Task: estimate the DFT-PBEsol result for HfO₄Sn (No. 65).
Answer: longest O bond length in the first coordination shell 2.080 Å

Q: What does DFT-r2SCAN give for cotunnite HfO₂ ((100) plane strained biaxially by -0.75%)?
A: The longest O bond length in the first coordination shell is 2.276 Å and the out-of-plane strain normal to (100) is 0.572 %.